{"compound": "silver gold gallium antimonide (Ag₂Au₆Ga₂Sb)", "space_group": "Cm", "method": "MACE-MPA-0 (machine-learned potential)", "bulk modulus [GPa]": 81}
{"compound": "magnesium silicide (Mg₅Si₃)", "space_group": "Fmmm", "system": "point defect Ge_{Si} (5-fold site), 1 in 12", "method": "r2SCAN", "substitution energy E_sub [eV]": -0.25}
{"compound": "CaVAs2O8", "space_group": "C2/m", "system": "(100) surface, 12.0 Å film", "method": "PBEsol", "specific surface energy [J m-2]": 0.64}
{"compound": "Ru-Ir-Ni compound Ru₅Ir₂Ni₃", "space_group": "P3m1", "method": "LDA", "remark": "doubtful: it includes the strain energy of another functional's geometry", "enthalpy of formation [eV per atom]": 0.05}
{"compound": "Ga₆N₃As₂Sb", "space_group": "Cm", "system": "point defect Ge_{Ga} (site 4 of 6), 1 in 18", "method": "PBEsol", "electronic density of states near the Fermi level (within about 0.4 eV) [states/eV per atom]": 0.058}
{"compound": "Ag₂HgI₄ (silver tetraiodomercurate)", "space_group": "I4̄2m", "method": "GAM", "remark": "doubtful: it includes the strain energy of another functional's geometry", "enthalpy of formation [eV per atom]": -0.43}
{"compound": "Sr5Ca2", "space_group": "C2/m", "method": "r2SCAN", "electronic density of states near the Fermi level (within about 0.4 eV) [states/eV per atom]": 1.172}
{"compound": "CoC4N2H4Cl2", "space_group": "Cmmm", "system": "sheet, 2 layers", "method": "HSE06", "valence band maximum below the vacuum level [eV]": 6.49}
{"compound": "Sc4CdZnO8", "space_group": "F-43m", "system": "neutral O vacancy (next to 1 Cd and 3 Sc), 28-atom cell, from the pure elements", "method": "HSE06", "remark": "doubtful: it includes the strain energy of another functional's geometry", "ΔE_f [eV]": 5.00}
{"compound": "molybdenum niobium vanadium selenide (Mo₂NbVSe₈)", "space_group": "Pmm2", "method": "r2SCAN+D3(BJ)", "net spin moment [Bohr magnetons per atom]": 0.12}
{"compound": "Mg-Ir-Ag compound Mg₆Ir₂Ag", "space_group": "P3̄m1", "method": "r2SCAN", "electronic density of states near the Fermi level (within about 0.2 eV) [states/eV per atom]": 0.406}
{"compound": "Ta-Ir compound Ta₇Ir₆", "space_group": "R3̄m", "method": "PBEsol", "bulk modulus [GPa]": 288}